DFT results

Q: What does r²SCAN give for orthorhombic GdPS [Pnma]?
A: The mean on-site interatomic force constant (IFC) for Gd is 134 N/m, the mean on-site interatomic force constant (IFC) for P is 152 N/m and the mean on-site interatomic force constant (IFC) for S is 120 N/m.

Q: What does r²SCAN give for orthorhombic Nd4O4Se3 [Amm2]?
A: The centre of the most intense infrared absorption band is 336 1/cm, the intensity of the strongest infrared line is 2299 km/mol, the total IR intensity is 8020 km/mol and the frequency of the highest polar LO mode is 524 1/cm.

Task: estimate the r²SCAN result for monoclinic PtIn [C2/m].
Answer: phonon cut-off frequency ν_max 214 1/cm, arithmetic mean of the phonon frequencies 110 1/cm, Debye temperature from the first moment of the phonon density of states 210 K, largest phonon band gap 13 1/cm, ZPE 20.4 meV/atom and specific isochoric heat capacity cv at T = 298 K 0.157 J/g·K

Task: estimate the r²SCAN+rVV10 result for Mg3ZnTe4 [P-43m] (at 300 K).
Answer: percentage ratio of third-order to harmonic forces under classical thermal sampling 22, 4ph percentage of the scattering rate of heat-carrying modes 19 and percentage contribution of tunneling to thermal conductivity 1